Computed values

Compound & Space group & Method & States at the Fermi level [per eV per atom] \\
\hline
CuAu$_{5}$Al$_{4}$ & Immm & DFT (r2SCAN) & 0.23 \\